Simulation summary

With DFT-r2SCAN, we obtain for PbMg2O4 (R3m) a formation energy per atom of -2.10 eV/atom.
With diffusion Monte Carlo on cohesion (with LDA's fixed nodes, against r²SCAN), we obtain for NNaO₆Sb₂Si₂ (R32) a ΔE_coh (DMC − DFT) of 0.01 eV/atom.
With PBEsol+DMFT at 600 K with a fixed double counting, we obtain for V2Mn2Fe2Si5 (Ibam) (double counting: fixed, kelvin: 600) a magnetic-ion character at the poorer band edge in DMFT, set to 0 if gapless or if a wide band determines the gap of 0.00 %.
With r²SCAN+rVV10, we obtain for Ag₄Te₄W (P-1) a mass density of 8.70 g/cm3, an energy above the lowest-energy combination of other phases of 43 meV/atom, a cohesive energy per atom of 3.50 eV/atom and a density of states at the Fermi level of 0.03 per eV per atom.
With DFT-r2SCAN, we obtain for CuS₂Sc (01-12) (P3m1) a surface energy σ of 0.55 J m-2.
Calculations on FePt₃ (I4/mmm) with DFT-r2SCAN yield a bulk elastic modulus of 243 GPa.
With DFT-r2SCAN, we obtain for MoN₅Sc₃ (P-1) a formation energy per atom of -1.53 eV/atom.
Calculations on RbTe₂Ti (C2/m) with DFT-r2SCAN yield a mass density of 3.92 g/cm3, an energy above the lowest-energy combination of other phases of 9 meV/atom and a cohesive energy per atom of 3.55 eV/atom.
With DFT-r2SCAN, we obtain for Al₃Ca₂Mg₇P₉ (P6₃) a mass density of 2.28 g/cm3, an energy above the lowest-energy combination of other phases of 116 meV/atom and a cohesive energy per atom of 3.57 eV/atom.
Calculations on O₂V(M1) (bands: r2scan, kelvin: 600) with r²SCAN+DMFT on the frontier bands at 600 K, paramagnetic yield a lasting local magnetic moment from dynamical mean-field theory for the frontier bands of 1 Bohr magnetons.
Calculations on BPt (P6₃/mmc) with DFT-r2SCAN yield a formation energy per atom of 0.07 eV/atom.
With r²SCAN+U, we obtain for FeGaNiO₅Zn (P3m1) a mean atomic volume of 10.5 Å^3/atom.